Simulation summary

We ran r2SCAN+SOC on TaIrTiAl (space group F-43m) (remark: not the ground state) and found that its net magnetic moment μ is 0.73 Bohr magnetons per atom.
We ran vdW-DF2 on Ni2O6SbSc (space group R3, rhombohedral) (-1.5% biaxial strain in the (11-20) plane, other dimensions held) (remark: not the ground state) and found that its net magnetic moment μ is 0.40 Bohr magnetons per atom.